Calculations on trigonal Zr$_3$S$_3$Se$_2$Te (#156) (biaxial ε$_∥$ = -1.6%, (0001) plane) with BEEF-vdW yield an average volume per atom of 26.2 Å³/atom.
With r²SCAN, we obtain for tetragonal AgCuMgSnTe$_4$ (#82) (uniaxial strain ∥ [001]: -1%) (remark: without LO-TO splitting) a highest-frequency Γ mode without LO–TO splitting of 253 1/cm.
With M06-SX, we obtain for YSc2AlN4 (R-3m) (+1.6% biaxial strain in the (10-10) plane) a computed direct gap E$_g$,dir of 2.583 eV.
Calculations on hexagonal Fe$_6$SiGe$_2$ (#189) with HSE06 yield a D(E) averaged from about 0.2 eV below to about 0.2 eV above E$_F$ of 0.351 states/eV per atom, a degree of spin polarisation around E$_F$ of -30.81 % and a largest on-site spin moment of 3.135 μ_B.
With PBEsol, we obtain for tetragonal Ti$_3$NbPd$_2$ (#123) a second-order elastic constant C$_{33}$ of 234.4 GPa, a second-order elastic constant C$_{44}$ of 53.49 GPa, an isotropically averaged Drude plasma energy of 4.378 eV, a Drude plasma frequency for light polarized in the basal plane of 4.728 eV, a c-axis Drude plasma frequency of 3.576 eV and a ρ × λ (directional average) of 8.339 10⁻¹⁶ Ω m².
Calculations on K2Na2ZrSe4 (C2/m) with PBEsol yield a lowest zone-center optical phonon frequency (negative if imaginary) of 19.05 1/cm.
With PET-MAD-S 1.6 (machine-learned potential), we obtain for monoclinic In$_2$Al$_2$N$_3$As (#6) (biaxial ε$_∥$ = -3%, (001) plane) an average volume per atom of 14.7 Å³/atom.
Calculations on cubic In$_3$Au$_4$Sn (#229) with r²SCAN yield an E$_{form}$ of -0.05 eV atom⁻¹.
With HSE06, we obtain for Ca2Ni3 (P-3m1) an E$_{form}$ of -0.02 eV atom⁻¹.
With PBEsol, we obtain for Ti2NbPd (Fm-3m) a θ$_D$^el of 371.4 K.
With r²SCANh, we obtain for trigonal TlCdRhF$_6$ (#149) a computed E$_g$ of 3.55 eV.
With AM05, we obtain for hexagonal CaAuAs (#186) a computed E$_g$ of 0.00 eV.
Calculations on tetragonal Y$_2$LaNi (#99) with PBEsol yield a ρ × λ (directional average) of 13.30 10⁻¹⁶ Ω m², an in-plane ρλ product of 11.88 10⁻¹⁶ Ω m², a Poisson's ratio ν$_H$ in the Hill approximation of 0.358, a polycrystalline longitudinal sound velocity of 3.403 km/s, a transverse elastic wave velocity in the polycrystal of 1.599 km/s and a θ$_D$^el of 180.5 K.
With PET-OMat-S (machine-learned potential), we obtain for tetragonal Sc$_3$Co$_2$Ga (#123) (uniaxial strain ∥ [001]: -2.4%) an average volume per atom of 16.4 Å³/atom.
Calculations on MgAgAs-type TiPtGe (at 15 gigapascals) with PBEsol yield an average volume per atom of 16.0 Å³/atom.
Calculations on HfPd2 (I4/mmm) with r²SCAN yield an E$_{form}$ of -0.82 eV atom⁻¹.
With MACE-MPA-0 (machine-learned potential), we obtain for orthorhombic TaMo$_3$ (#71) a lowest zone-center optical phonon frequency (negative if imaginary) of 154.9 1/cm.
Calculations on trigonal GaAl$_3$N$_2$P$_2$ (#156) (biaxial ε$_∥$ = +1.5%, (0001) plane) with HSE06 yield an average volume per atom of 15.6 Å³/atom.
Calculations on PtPd5GeSi2 (Amm2) with AM05 yield a D(E) averaged from about 0.2 eV below to about 0.2 eV above E$_F$ of 0.194 states/eV per atom.
With LDA, we obtain for monoclinic PdTeBr$_2$ (#11) a computed E$_g$ of 0.27 eV.
Calculations on Ta2Ti2C3 (R3m) with PBEsol yield an E$_{form}$ of -0.72 eV atom⁻¹.
Calculations on NbF4 (I4/mmm) (+2% uniaxial strain along [100], other dimensions held) with vdW-DF-cx yield a computed E$_g$ of 0.00 eV.
With PBEsol, we obtain for orthorhombic MgZn$_4$SeTe$_4$ (#44) (uniaxial strain ∥ [001]: +1.2%) a computed E$_g$ of 1.21 eV.
Calculations on rhombohedral BaCuZnSn (#160) with r²SCAN yield an average volume per atom of 26.1 Å³/atom.